DFT results

ωB97X-D3(BJ) gives the reactant complex of the gas-phase ligand exchange TiCpCl3 + Al(CH3)3 → Ti(CH3)CpCl2 + Al(CH3)2Cl (singlet state) a d(Al–Cl) for the bond formed by the reaction of 2.57 angstrom and an Al-Cl Mayer bond order (bond formed by the reaction) of 0.30.